When RbTlS (R3m, rhombohedral) is calculated with WC, the calculated band gap is 1.47 eV. We ran N12 on In3Al2P3As2 (Imm2, orthorhombic) and found that its calculated band gap is 1.01 eV. When Be2SeTe (I-42d, tetragonal) (+0.75% biaxial strain in the (100) plane) is calculated with B3PW91, the calculated band gap is 3.38 eV. We ran EV93 on TlSiP (R3m) (on the lattice of AlSiP) and found that its calculated band gap is 0.37 eV.